First-principles data

Formula & Space group & Case & Functional & Remark & Surface energy [J/m²] & expt. \\
\hline
Ni4LaSi2(101) surface & I4/mcm, no. 140 & 12.8 Å slab & GGA-PBEsol & - & 1.8 & - \\
Cu3Ag2Pt(110) surface & Pmmm, no. 47 & 6.6 Å slab & GGA-PBEsol & - & 1.3 & - \\
YbB6 & Pm-3m & (110) surface, 8.7 Å film & N12 & doubtful: it includes the strain energy of another functional's geometry & 3.2 & - \\
TiCr2Ag2Se6(10-10) surface & P-31m, no. 162 & 16.3 Å slab & HSE06 & doubtful: it includes the strain energy of another functional's geometry & 0.6 & - \\
Ga3In2As4Sb(100) surface & I-4m2, no. 119 & 6.3 Å slab & PET-MAD-S 1.6+D3(BJ) (machine-learned potential) & - & 0.7 & - \\
Bi2Y2Ba2S(100) surface & I4/mmm, no. 139 & 10.3 Å slab & GGA-PBEsol & - & 0.6 & - \\
MgO(11-20) surface & P6_3mc, no. 186 & 8.1 Å slab & BEEF-vdW & - & 1.4 & MgO (Fm-3m): mean surface energy = 1 J/m² (298 K) \\
TlGdSe2(11-20) surface & R-3m, no. 166 & 6.2 Å slab & GGA-PBEsol & - & 0.7 & - \\
BaZnGa & Pnma & (010) surface, 9.7 Å film & GGA-PBEsol & - & 0.6 & - \\
CaLaPdAu & F-43m & (110) surface, 10.2 Å film & SevenNet-0 (machine-learned potential) & - & 0.4 & - \\
NbTiHf2N4(11-20) surface & R3m, no. 160 & 7.8 Å slab & r2SCAN+D3(BJ) & doubtful: it includes the strain energy of another functional's geometry & 3.1 & - \\
Al2WV3C2(11-20) surface & P3m1, no. 156 & 4.4 Å slab & HSE06 & doubtful: it includes the strain energy of another functional's geometry & 2.7 & - \\
InSc2Y3N6(100) surface & C2/m, no. 12 & 15.0 Å slab & HSE06 & doubtful: it includes the strain energy of another functional's geometry & 2.5 & - \\
MgTi2Mo & P4/mmm & (110) surface, 11.4 Å film & r²SCAN & - & 1.9 & - \\
Au2InSb(11-20) surface & R-3m, no. 166 & 10.4 Å slab & r²SCAN & doubtful: the cell's symmetry or starting geometry may have kept it from a lower structure & 0.7 & - \\
Ga2SSeTe(010) surface & Cm, no. 8 & 5.8 Å slab & MS1 & doubtful: it includes the strain energy of another functional's geometry & 0.3 & - \\
HgNaCsTe2(100) surface & I-4m2, no. 119 & 11.9 Å slab & LDA & doubtful: it includes the strain energy of another functional's geometry & 0.3 & - \\
Sc6C2Bi3(101) surface & I4/mmm, no. 139 & 8.7 Å slab & PET-OMat-S (machine-learned potential) & - & 0.8 & - \\
TlVF2(11-20) surface & R-3m, no. 166 & 4.9 Å slab & GGA-PBEsol & - & 0.7 & - \\
PuRh3 & Pm-3m & (111) surface, 11.4 Å film & GGA-PBEsol & - & 2.1 & - \\
SnAu2Lu2(101) surface & P4_2/mnm, no. 136 & 10.5 Å slab & r²SCAN & - & 1.1 & - \\
Al2AgSrSi(010) surface & Imm2, no. 44 & 6.6 Å slab & GGA-PBEsol & - & 1.0 & - \\
Hf6AlAs2 & P-62m & (10-10) surface, 18.8 Å film & r²SCAN & - & 1.8 & - \\
CaMgP & I4/mmm & (100) surface, 8.2 Å film & MACE-MPA-0 (machine-learned potential) & - & 0.8 & - \\